With r2SCAN+rVV10, we obtain for a loss peak (mostly the O-H stretch of weakly hydrogen-bonded OH bonded to Si; the lower in wavenumber of 2 such) in the infrared difference spectrum (after less before, reacting groups only, field normal to the surface, 20 cm-1 line width) of the step O-H* + BCl3 → O-BCl2* + HCl on low-cristobalite SiO2(101) (single-silanol coverage: 4.9 nm⁻²) (1.6 nm² cell) (remark: such values missed their lab check in r2SCAN+rVV10; the product may have lower forms) an ω_harm of 3713 cm⁻¹.